Calculations on hexagonal In₆Co₂Mn₃Rb [P6/mmm, no. 191] with r²SCAN yield an energy of formation of -0.04 eV/atom.
With linear response in PBEsol, we obtain for RhCu2 [P-3m1] an electron-phonon coupling λ of 0.26.